Q: What does r2SCAN ΔSCF on HSE06 geometries give for a Si atom (bonded to 3 O at 1.62 to 1.64 Å and 1 Si at 2.39 Å; 1.5 Å from the defect's centre; 1.3 Å into the amorphous SiO2 from the interface) at an O vacancy (charge 0; 2.7 Å into the amorphous SiO2 from the interface) in a stack of SiO2 on Si(001) under 1.5% biaxial compression (remark: atoms' shifts narrowly missed their lab check; one small model of the interface; the frozen core made Si's shifts 12% too large in test molecules; includes this model's interface dipole)?
A: The Si 2p CLS vs. the average BE inside defect-free Si is 3.15 eV.

Q: What does r2SCAN ΔSCF on HSE06 geometries give for a Si atom (bonded to 4 Si at 2.35 to 2.42 Å; 1.3 Å from the defect's centre; 0.5 Å into the Si0.75Ge0.25 from the interface) at an O vacancy (charge 0; 0.6 Å into the amorphous SiO2 from the interface) in a stack of SiO2 on Si0.75Ge0.25(110) strained to Si (remark: atoms' shifts narrowly missed their lab check; one small model of the interface; the frozen core made Si's shifts 12% too large in test molecules)?
A: The ΔEB(Si 2p) with respect to the mean EB inside the Si0.75Ge0.25 without the defect is 0.02 eV.

Q: What does HSE06 ΔSCF give for a Si atom (bonded to 4 N at 1.72 to 1.78 Å; 2.7 Å from the defect's centre; 3.8 Å into the amorphous Si3N4 from the interface) at an N vacancy (charge +1; 1.6 Å into the amorphous Si3N4 from the interface) in a stack of Si3N4 film on the Si(001) substrate (remark: atoms' shifts narrowly missed their lab check; one small model of the interface; the frozen core made Si's shifts 12% too large in test molecules)?
A: The EB(Si 2p, with defect) − EB(Si 2p, same atom without defect) is 0.55 eV.

Q: What does HSE06 ΔSCF give for a Si atom (bonded to 2 O at 1.62 to 1.79 Å and 2 C at 1.82 to 1.83 Å; 1.7 Å from the defect's centre; 0.8 Å into the 4H-SiC from the interface) at a C vacancy (charge +2; 0.8 Å into the 4H-SiC from the interface) in a stack of SiO2 on 4H-SiC(11-20) (remark: atoms' shifts narrowly missed their lab check; one small model of the interface; atoms move off their sites; the frozen core made Si's shifts 12% too large in test molecules)?
A: The EB(Si 2p, with defect) − EB(Si 2p, same atom without defect) is 2.46 eV.

Task: estimate the HSE06 ΔSCF result for a Si atom (bonded to 4 O at 1.62 to 1.64 Å; 2.8 Å from the defect's centre; 3.7 Å into the amorphous SiO2 from the other interface) at an O vacancy (charge +2; 5.1 Å into the amorphous SiO2 from the interface) in a stack of SiO2-covered Si3N4 (remark: atoms' shifts narrowly missed their lab check; one small model of the interface; the frozen core made Si's shifts 12% too large in test molecules).
Answer: EB(Si 2p, with defect) − EB(Si 2p, same atom without defect) 1.17 eV

Task: estimate the r2SCAN ΔSCF on HSE06 geometries result for a Si atom (bonded to 4 O at 1.58 to 1.65 Å; 3.3 Å from the defect's centre; 0.7 Å into the amorphous SiO2 from the interface) at interstitial H (charge -1; 0.5 Å into the amorphous SiO2 from the interface) in a stack of amorphous SiO2 capped with amorphous Hf0.5Zr0.5O2 (remark: atoms' shifts narrowly missed their lab check; one small model of the interface; includes a wider rearrangement of the stack; the frozen core made Si's shifts 12% too large in test molecules).
Answer: Si 2p binding energy shift relative to the average inside the defect-free amorphous SiO2 -0.72 eV

Q: What does PBEsol ΔSCF on HSE06 geometries give for a Si atom (bonded to 2 O at 1.60 to 1.75 Å and 2 N at 1.67 Å; 1.6 Å from the defect's centre; 1.0 Å into the amorphous Si4O5N2 from the interface) at an N vacancy (charge +1; 0.4 Å into the amorphous Si4O5N2 from the interface) in a stack of Si4O5N2 on Si(001) (remark: atoms' shifts narrowly missed their lab check; one small model of the interface; atoms move off their sites; the frozen core made Si's shifts 12% too large in test molecules; includes this model's interface dipole)?
A: The Si 2p CLS vs. the average BE inside defect-free Si is 3.43 eV, the initial-state term of the Si 2p XPS chemical shift, measured from the mean peak position within the Si layer of the defect-free model is 2.01 eV and the screening contribution to the Si 2p binding-energy shift with respect to the average inside the silicon without the defect is 1.42 eV.

Q: What does PBEsol ΔSCF on HSE06 geometries give for a Si atom (bonded to 1 H at 1.47 Å, 2 Si at 2.31 to 2.33 Å and 1 Ge at 2.39 Å; bonded to the added H; 1.5 Å into the Si0.75Ge0.25 from the Si0.75Ge0.25/SiO2 interface at the channel's upper face) at a Si vacancy with added 4 H (charge 0; 3.0 Å into the Si0.75Ge0.25 from the Si0.75Ge0.25/SiO2 interface at the channel's upper face) in a stack of HfO2/SiO2 on Si0.75Ge0.25(001) strained to Si (remark: atoms' shifts narrowly missed their lab check; one small model of the interface; the alloy is an ordered stand-in; the frozen core made Si's shifts 12% too large in test molecules)?
A: The ΔEB(Si 2p) with respect to the mean EB inside the Si0.75Ge0.25 without the defect is -0.13 eV, the initial-state term of the Si 2p XPS chemical shift, measured from the mean peak position within the Si0.75Ge0.25 layer of the defect-free model is -0.44 eV and the total Si 2p BE shift minus its initial-state part (ref. mean line inside defect-free Si0.75Ge0.25) is 0.31 eV.

Q: What does r2SCAN ΔSCF on HSE06 geometries give for a Si atom (bonded to 3 O at 1.62 to 1.64 Å and 1 Si at 2.37 Å; 1.4 Å from the defect's centre; 3.5 Å into the amorphous SiO2 from the interface at the Ga face (0001) of GaN) at an O vacancy (charge 0; 2.5 Å into the amorphous SiO2 from the interface at the Ga face (0001) of GaN) in a stack of SiO2 on the polar faces of GaN (remark: atoms' shifts narrowly missed their lab check; one small model of the interface; the frozen core made Si's shifts 12% too large in test molecules)?
A: The EB(Si 2p, with defect) − EB(Si 2p, same atom without defect) is -0.83 eV.

Q: What does r2SCAN ΔSCF on HSE06 geometries give for a Si atom (bonded to 4 O at 1.58 to 1.77 Å; 2.4 Å from the defect's centre; 5.3 Å into the amorphous SiO2 from the other interface) at interstitial H (charge +1; 5.7 Å into the amorphous SiO2 from the interface) in a stack of amorphous SiO2 capped with amorphous HfO2 (remark: atoms' shifts narrowly missed their lab check; one small model of the interface; the frozen core made Si's shifts 12% too large in test molecules)?
A: The Si 2p binding energy shift relative to the average inside the defect-free amorphous SiO2 is 1.68 eV.